compound	symmetry	theory	calculated lowest direct bandgap [eV]
BeCl2	P-3m1	HSE06@PBE	7.658